DFT results

Crystal; System; Method; HOMO energy [eV]; LUMO energy (may be a diffuse state) [eV]; Continuum solvation energy [kJ/mol]; Dipole moment (about the center of mass) [D]
[Ir(C₃H₂O₄)(H₂O)₄]⁺(aq); "octahedral, singlet, ligand bound by 2 carboxyl O; ligand, in any protonation state: malonate"; ωB97M-V/SMD//B3LYP-D4 with no outer waters; -9.645; 0.384; -533.9; 22.36
[TeF₂(OH)₃]⁻ anion in water; distorted square pyramidal, S = 0; ωB97M-V/SMD//B3LYP-D4 with no outer waters; -9.839; 0.746; -276.3; 3.89